Calculated properties

formula, space group, system, method, remark, E_form [eV atom⁻¹]
Ti5MnIr6, P2/m, -, HSE06, not the ground state; doubtful: it includes the strain energy of another functional's geometry, -0.97
In8Sn, I4/mmm, -, MS-B86bl, doubtful: it includes the strain energy of another functional's geometry, 0.00
Hf4PSi, P4/mcc, -, r2SCAN+SOC, doubtful: it includes the strain energy of another functional's geometry, -0.93
Ag3SiTe4, Pmn21, -, r2SCAN+SOC, doubtful: it includes the strain energy of another functional's geometry, -0.09
HfS2Se2Ti, Pm, "2D sheet, 1L nanosheet", rMS-RPBEl, doubtful: it includes the strain energy of another functional's geometry, -1.31
BiLa3S2, P-3m1, -, HSE06, doubtful: it includes the strain energy of another functional's geometry, -1.95
GeSeTe, P21/m, "2D sheet, 1L nanosheet", HSE06, doubtful: it includes the strain energy of another functional's geometry, -0.06
Bi2OS2, C2/m, "2D sheet, 1L nanosheet", rVV10, -, -0.62